Within GAM, Si substituting for Al in Ca2AlO4 [I4/mmm] (1 in 5) (remark: doubtful: it includes the strain energy of another functional's geometry) is found to have a substitution energy of -2.20 eV.

Within r2SCAN+D4, substitutional carbon on the selenium site (C_Se) (site 3 of 3) in wurtz-stannite MgCu₂SiSe₄ (1 in 16) (remark: doubtful: it includes the strain energy of another functional's geometry) is found to have a substitution energy of 3.74 eV.

Within DFT-PBEsol, Se substituting for Sb in Ga2Al2P3Sb [Pm] (1 in 4) is found to have a substitution energy of -0.35 eV.

Substitutional rubidium on the barium site (Rb_Ba) (next to 6 Ba, 3 Pt and 4 Si) in Ba₂PtSi [#38] (1 in 16) was studied in DFT-HSE06 (remark: doubtful: it includes the strain energy of another functional's geometry), where its substitution energy equals 1.03 eV.

Substitutional oxygen on the nitrogen site (O_N) in HfZrN [#156] (1 in 9) was studied in DFT-r2SCAN, where its substitution energy equals -1.61 eV.

Within SCAN, substitutional thallium on the tin site (Tl_Sn) (next to 1 Ge, 1 Si and 2 Sn) in SnGe₂Si₄ [#1] (1 in 4) (remark: doubtful: it includes the strain energy of another functional's geometry) is found to have a substitution energy of 0.18 eV.

Substitutional manganese on the iron site (Mn_Fe) in iron(III) arsenate [#5] (1 in 4) was studied in DFT-PBEsol, where its substitution energy equals -0.61 eV.

Substitutional antimony on the magnesium site (Sb_Mg) in MgZn₃SSe₃ [#8] (1 in 4) was studied in PET-OMat-S (machine-learned potential), where its substitution energy equals 3.95 eV.

Within DFT-PBEsol, substitutional scandium on the indium site (Sc_In) in chalcopyrite silver indium disulfide [#122] (1 in 8) is found to have a substitution energy of -2.66 eV.

Substitutional antimony on the phosphorus site (Sb_P) (site 1 of 2) in sodium yttrium diphosphate [#4] (1 in 8) was studied in OFR2 (remark: doubtful: it includes the strain energy of another functional's geometry), where its substitution energy equals 4.78 eV.

Within DFT-r2SCAN, substitutional selenium on the oxygen site (Se_O) (4-fold site) in calcium metagermanate perovskite [#62] (1 in 24) is found to have a substitution energy of 6.36 eV.

Within DFT-PBEsol, substitutional iron on the cobalt site (Fe_Co) (6-fold site) in Sc₃Co₂In₄ [#174] (1 in 6) is found to have a substitution energy of 0.58 eV.

Substitutional gallium on the germanium site (Ga_Ge) in Hf₂Ge [#140] (1 in 8) was studied in rev-vdW-DF2 (remark: doubtful: it includes the strain energy of another functional's geometry), where its substitution energy equals 0.51 eV.

Sn substituting for Sb (site 3 of 4) in In5Al2Sb7 [Imm2] (1 in 14) was studied in DFT-PBEsol, where its substitution energy equals 0.68 eV.

Substitutional antimony on the tellurium site (Sb_Te) (site 3 of 3) in ordered PtSe₁.₄Te₀.₆ [#1] (1 in 6) was studied in r2SCAN+rVV10 (remark: doubtful: it includes the strain energy of another functional's geometry), where its substitution energy equals -0.06 eV.

Within BLYP, substitutional iron on the ruthenium site (Fe_Ru) in RuIr₂Cu₂Al₄ [#5] (1 in 4) (remark: doubtful: it includes the strain energy of another functional's geometry) is found to have a substitution energy of -0.56 eV.

Substitutional phosphorus on the nitrogen site (P_N) (next to 6 Zr) in ordered Hf₀.₂₅Zr₀.₇₅N [#123] (1 in 16) was studied in DFT-r2SCAN (remark: doubtful), where its substitution energy equals 3.36 eV.

Within MACE-MPA-0 (machine-learned potential), substitutional gold on the palladium site (Au_Pd) in Ti₂IrPdCu₂Al₂ [#115] (1 in 4) is found to have a substitution energy of 0.63 eV.

Substitutional arsenic on the selenium site (As_Se) (site 2 of 4) in HfZrSn₂Se₈ [#164] (1 in 24) was studied in PET-OMat-S+D3(BJ) (machine-learned potential), where its substitution energy equals 1.48 eV.

Aluminum at a substitutional site (Al_Ag) in hcp metallic silver (1 in 36) was studied in DFT-HSE06 (remark: doubtful), where its substitution energy equals -0.51 eV.

Within DFT-PBEsol, substitutional arsenic on the tellurium site (As_Te) (site 1 of 3) in Cd₆STe₅ [#21] (1 in 20) is found to have a substitution energy of 1.44 eV.

Cd substituting for Ag in AuAgIn4 [P4/mmm] (1 in 4) was studied in DFT-PBEsol (remark: doubtful), where its substitution energy equals 0.26 eV.

Within DFT-HSE06, substitutional phosphorus on the oxygen site (P_O) (site 2 of 3) in calcium selenite [#14] (1 in 24) is found to have a substitution energy of 5.42 eV.

Within DFT-HSE06, substitutional germanium on the silicon site (Ge_Si) (site 5 of 5) in Ti₃Si₅C₈ [#8] (1 in 10) (remark: doubtful: it includes the strain energy of another functional's geometry) is found to have a substitution energy of 1.36 eV.